Simulation summary

| compound | space group | functional | remark | result | measured |
|---|---|---|---|---|---|
| Sc2Te | P4/nmm | GGA-PBEsol | - | volumetric mass density 4.918 g/cm3; average nearest-neighbor distance 2.912 angstrom; lattice parameter a 3.916 angstrom; lattice constant c 9.579 angstrom; Te-site bond length averaged over the 6 nearest neighbours 2.975 angstrom | - |
| GaSbTe3 | P21/m | r²SCAN | - | volumetric mass density 5.834 g/cm3; average nearest-neighbor distance 2.808 angstrom; lattice parameter a 7.627 angstrom; lattice parameter b 4.086 angstrom; lattice constant c 10.62 angstrom; β (conventional cell) 98.99 degrees | - |
| scheelite-type CaMoO4 | I41/a | r²SCAN | - | volumetric mass density 4.274 g/cm3; average nearest-neighbor distance 1.888 angstrom; lattice parameter a 5.226 angstrom; lattice constant c 11.38 angstrom; Ca-site bond length averaged over the 8 nearest neighbours 2.454 angstrom | density = 4.22 g/cm³ (powellite), a = 5.24, c = 11.46 Å (H0_4) |
| TaRe | Pm-3m | r²SCAN | - | volumetric mass density 18.86 g/cm3; average nearest-neighbor distance 2.759 angstrom; lattice parameter a 3.186 angstrom; Ta-site bond length averaged over the 8 nearest neighbours 2.759 angstrom | - |
| intermetallic MgYAu2Cd2 | P-3m1 | r²SCAN | - | volumetric mass density 9.574 g/cm3; average nearest-neighbor distance 2.867 angstrom; lattice parameter a 4.726 angstrom; lattice constant c 6.565 angstrom; Cd-site bond length averaged over the 10 nearest neighbours 3.041 angstrom | - |
| F5KNaORbTi | Imm2 | r²SCAN | - | volumetric mass density 3.447 g/cm3; average nearest-neighbor distance 2.132 angstrom; lattice parameter a 5.911 angstrom; lattice parameter b 5.927 angstrom; lattice constant c 8.425 angstrom; avg. distance from K to its 12 NNs 2.973 angstrom | - |
| cesium potassium sulfide (CsKS) | R-3m | GGA-PBEsol | - | volumetric mass density 3.001 g/cm3; average nearest-neighbor distance 3.200 angstrom; lattice parameter a 5.373 angstrom; K-site bond length averaged over the 4 nearest neighbours 3.229 angstrom | - |
| ZrNb2Te6 | P-31m | rVV10 | - | volumetric mass density 6.671 g/cm3; average nearest-neighbor distance 2.862 angstrom; lattice parameter a 6.613 angstrom; lattice constant c 6.853 angstrom; Nb-site bond length averaged over the 6 nearest neighbours 2.857 angstrom | - |
| HfPt2Se4Te2 | P-3m1 | r²SCAN+rVV10 | - | volumetric mass density 8.681 g/cm3; average nearest-neighbor distance 2.619 angstrom; lattice parameter a 3.827 angstrom; lattice constant c 17.19 angstrom; Hf-site bond length averaged over the 6 nearest neighbours 2.691 angstrom | - |
| ordered Rb0.8Cs0.2H | R-3m | r²SCAN | - | volumetric mass density 2.838 g/cm3; average nearest-neighbor distance 3.026 angstrom; lattice parameter a 4.292 angstrom; lattice constant c 52.79 angstrom; Cs-site bond length averaged over the 6 nearest neighbours 3.140 angstrom | - |
| potassium rubidium beryllium phosphide (KRb3BeP2) | R3m | r²SCAN | - | volumetric mass density 2.467 g/cm3; average nearest-neighbor distance 2.793 angstrom; lattice parameter a 5.794 angstrom; lattice constant c 25.46 angstrom; avg. distance from Rb to its 4 NNs 3.487 angstrom; avg. distance from K to its 4 NNs 3.493 angstrom | - |
| strontium lanthanum platinum antimonide (SrLaPt2Sb2) | P-3m1 | r²SCAN | - | volumetric mass density 8.992 g/cm3; average nearest-neighbor distance 2.874 angstrom; lattice parameter a 4.535 angstrom; lattice constant c 8.919 angstrom; Pt-site bond length averaged over the 3 nearest neighbours 2.629 angstrom | - |
| Ge3N4 | I-43d | r²SCAN | - | volumetric mass density 5.755 g/cm3; average nearest-neighbor distance 1.847 angstrom; lattice parameter a 6.812 angstrom; closest interatomic contact involving germanium 1.847 angstrom | Ge3N4 (hexagonal): density = 5.25 g/cm³ (powder, 298 K) |
| VNO | P21/c | r²SCAN | - | volumetric mass density 5.018 g/cm3; average nearest-neighbor distance 1.835 angstrom; lattice parameter a 4.716 angstrom; lattice parameter b 4.693 angstrom; lattice constant c 4.906 angstrom; β (conventional cell) 99.31 degrees | - |
| AlAsGa4P4 | I-4m2 | r²SCAN | - | volumetric mass density 4.031 g/cm3; average nearest-neighbor distance 2.375 angstrom; lattice parameter a 3.890 angstrom; lattice constant c 27.48 angstrom; Ga-site bond length averaged over the 4 nearest neighbours 2.384 angstrom | - |
| potassium zinc indium selenide (KZn2InSe4) | I222 | r²SCAN | - | volumetric mass density 4.396 g/cm3; average nearest-neighbor distance 2.469 angstrom; lattice parameter a 6.667 angstrom; lattice parameter b 7.764 angstrom; lattice constant c 8.765 angstrom; Zn-site bond length averaged over the 2 nearest neighbours 2.299 angstrom | - |
| intermetallic WRuCo2 | P4/mmm | GGA-PBEsol | - | volumetric mass density 13.77 g/cm3; average nearest-neighbor distance 2.573 angstrom; lattice parameter a 3.638 angstrom; lattice constant c 3.669 angstrom; W-site bond length averaged over the 12 nearest neighbours 2.580 angstrom | - |
| P3Sc4Se | Pm-3m | r²SCAN | - | volumetric mass density 3.811 g/cm3; average nearest-neighbor distance 2.676 angstrom; lattice parameter a 5.351 angstrom; P-site bond length averaged over the 6 nearest neighbours 2.676 angstrom | - |
| Zr5Hg | P4/mmm | r²SCAN | - | volumetric mass density 8.009 g/cm3; average nearest-neighbor distance 3.154 angstrom; lattice parameter a 3.196 angstrom; lattice constant c 13.33 angstrom; Hg-site bond length averaged over the 12 nearest neighbours 3.142 angstrom | - |
| In3BN2As2 | Cm | r²SCAN | - | volumetric mass density 6.107 g/cm3; average nearest-neighbor distance 2.004 angstrom; lattice parameter a 13.62 angstrom; lattice parameter b 3.690 angstrom; lattice constant c 6.412 angstrom; β (conventional cell) 115.9 degrees | - |
| manganese nitride (Mn2N) | Pnnm | r²SCAN | - | volumetric mass density 6.876 g/cm3; average nearest-neighbor distance 1.951 angstrom; lattice parameter a 4.377 angstrom; lattice parameter b 4.919 angstrom; lattice constant c 2.779 angstrom; Mn-site bond length averaged over the 3 nearest neighbours 1.959 angstrom | Mn2N (phase not stated): density = 6.572 g/cm³ (X-ray density) |
| lanthanum copper silicide (La2Cu3Si) | Pmm2 | GGA-PBEsol | - | volumetric mass density 6.724 g/cm3; average nearest-neighbor distance 2.636 angstrom; lattice parameter a 4.048 angstrom; lattice parameter b 4.128 angstrom; lattice constant c 7.338 angstrom; average Cu-site bond length (first coordination sphere) 2.416 angstrom | - |
| PbSSeZn | P3m1 | r²SCAN | - | volumetric mass density 6.241 g/cm3; average nearest-neighbor distance 2.479 angstrom; lattice parameter a 4.085 angstrom; lattice constant c 7.064 angstrom; Zn-site bond length averaged over the 4 nearest neighbours 2.461 angstrom | - |
| Cl6Ge2Ni | P-3 | rVV10 | doubtful | volumetric mass density 3.177 g/cm3; average nearest-neighbor distance 2.460 angstrom | - |